First-principles data

compound & space group & theory & remark & enthalpy of mixing ΔH$_{mix}$ from the P3m1 end members ScGe$_2$InTe$_5$ and ScGe$_2$GaTe$_5$ [meV per atom] \\
\hline
Sc$_2$Ge$_4$InGaTe$_{10}$ & #156 & PET-OMat-S (machine-learned potential) & doubtful: it includes the strain energy of another functional's geometry & 1.396 \\